First-principles data

monoclinic SnCdCu2O4 (C2/m, #12) by MACE-MPA-0 (machine-learned potential) => bulk modulus 93 GPa
trigonal SnSi2Ge3 (P3m1, #156) by DFT-PBEsol (remark: doubtful: it includes the strain energy of another functional's geometry) => formation energy 0.10 eV/atom